Compound, Case, Method, Remark, Transition level above valence band of Al0.25Ga0.75N (+1/-1) [eV]
H_i at the Si3N4/Al0.25Ga0.75N interface for both polarities of Al0.25Ga0.75N, "in Si3N4 (amorphous), d = 5.7 Å from interface 2 with Al0.25Ga0.75N(000-1), N face, bonded to 1 N and to 1 Si in charge states +1 and -1, respectively", DFT (r2SCAN), one site in one model; the defect moves or rebonds away from this site; its depth differs with its charge; the same calculation in HSE06 missed its lab check, 2.06